- UNa4Se5 in I4/m: r2SCAN+rVV10 mean Bader charge (Na) 0.85 e, mean Bader charge (U) 2.01 e, mean Bader charge (Se) -1.08 e
- Al5Co2Zr4 in P2/m: r2SCAN mean Bader charge (Zr) 1.25 e, mean Bader charge (Co) -1.63 e, mean Bader charge (Al) -0.35 e
- Y6C2Bi3 in I4/mmm: r2SCAN+rVV10 mean Bader charge (Y) 1.67 e, mean Bader charge (C) -2.21 e, mean Bader charge (Bi) -1.87 e
- SrAt2·2H2O in C2/c: r2SCAN mean Bader charge (Sr) 1.65 e, mean Bader charge (O) -1.28 e, mean Bader charge (H) 0.59 e, mean Bader charge (At) -0.73 e